DFT results

H-covered InP(001)-2×2, neutral O atom on P's site, one H on each dimer, 1.39 nm² cell by RPBE//r2SCAN+rVV10 (remark: r2SCAN+rVV10 missed its lab check; includes a rearrangement of the surface; the dopant has lost some of that site's bonds) => segregation energy from the ninth atomic layer to the top atomic layer (a covered site) (negative if favourable) -0.82 eV